r2SCAN+rVV10 predicts that a free-standing (-111) film of 3 cation layers cut from monoclinic (P21/c) Hf0.5Zr0.5O2 (Hf and Zr in alternate planes, with 4 × (O replaced by 2 F) on each face per 44 Å² cell) (remark: not checked against measurements) has a ⟨M–O⟩ bond length of 3-coordinated O at the higher-vacuum-level termination of 2.06 Å, a mean Bader charge on O atoms coordinated to 3 cations on the higher-vacuum-level face of -1.25 e, a ⟨M–O⟩ bond length of 4-coordinated O at the higher-vacuum-level termination of 2.20 Å and a mean Bader charge on O atoms coordinated to 4 cations on the higher-vacuum-level face of -1.32 e.